Crystal; Symmetry; Case; Functional; Remark; Result
Pd2CuAl4; P4/mmm; Sn substituting for Al, 1 in 16; PBEsol; -; substitution energy 0.84 eV
PtPd6Au; P4/mmm; Ni substituting for Pt, 1 in 4; HSE06; doubtful: it includes the strain energy of another functional's geometry; substitution energy -1.96 eV
RuPt2CuAl8; P422; neutral Pt vacancy (next to 8 Al and 2 Cu), 24-atom cell, from the pure elements; r2SCAN; -; ΔEf 2.74 eV
tetragonal Sc2Ag3; I4/mmm; neutral N in an interstitial position (N_{i}), 25-atom cell; HSE06; -; electronic density of states near the Fermi level (within about 0.4 eV) 0.451 states/eV per atom
rhombohedral Hf2Nb2WC5; R3m; substitutional Si on the C site (SiC) (next to 6 Hf), 1 in 20; PBEsol; -; electronic density of states near the Fermi level (within about 0.4 eV) 0.293 states/eV per atom
β-LiSn(001); I41/amd; 17.1 Å film; optPBE-vdW; doubtful: it includes the strain energy of another functional's geometry; surface formation energy 0.65 J/m²
orthorhombic Au8CuIn2; Immm; neutral antisite In on the Au sublattice (InAu) (12-fold site), 33-atom cell, from the pure elements; PET-OMAD-S (machine-learned potential); -; ΔEf -0.03 eV
Hf4InGaN2; P-6m2; As substituting for N, 1 in 8; r2SCAN+SOC; -; electronic density of states near the Fermi level (within about 0.4 eV) 0.324 states/eV per atom
orthorhombic TiRuSi; Pnma; substitutional Nb on the Ti site (NbTi), 1 in 8; PBEsol; -; substitution energy 0.43 eV
tetragonal NbRh; P4/mmm; substitutional Mn on the Nb site (MnNb), 1 in 16; r2SCAN; -; substitution energy 0.77 eV
tetragonal Ti5Ru4Ga; P4/mmm; -; PBEsol; -; minimum optical phonon frequency ω_min at the Γ point (imaginary modes negative) 72.96 1/cm
orthorhombic Y2ScAu(010); Imm2; 12.7 Å film; PBEsol; -; work function φ 3.49 eV